Calculated properties

| compound | space group | case | functional | remark | result |
|---|---|---|---|---|---|
| Al4Sb3As | P-43m | interstitial K, an ordered alloy | DD-RSH-CAM | a lower state may be missing; this method missed its lab check | highest stable charge 1 e; lowest stable charge 0.00 e |
| the reaction CH3CHCH2* → CH3CCH2* + H* on Al-terminated NiAl(100) | - | - | harmonic transition-state theory on RPBE//rev-vdW-DF2 | - | log10 of the forward rate constant in s⁻¹ (200 °C) 1.6; log10 of the forward rate constant in s⁻¹ (300 °C) 3.6; log10 of the forward rate constant in s⁻¹ (400 °C) 5.1; log10 of the backward rate constant in s⁻¹ (300 °C, per site at unit coverages) 4.3; log10 of the reaction probability per collision from the gas (300 °C) -5.4 |
| hexagonal boron nitride | - | V(N)–Be(B), at the measured lattice, charge 0, atom: N with 2 B at 1.40 to 1.42 Å and 1 Be at 1.56 Å, 1.6 Å from the defect | HSE06 ΔSCF on r2SCAN geometries | such values missed their lab check | core-level N 1s binding-energy shift (relative to the perfect crystal) -1.38 eV |
| HN(CH3)2 adsorbed on Al-terminated Ni2Al3(10-11) | - | - | detailed balance with unit sticking on rev-vdW-DF2 | this method missed its lab check on binding energies | log10 of the desorption rate constant in s⁻¹ (200 °C) 3.7; log10 of the desorption rate constant in s⁻¹ (300 °C) 5.9; log10 of the desorption rate constant in s⁻¹ (400 °C) 7.5 |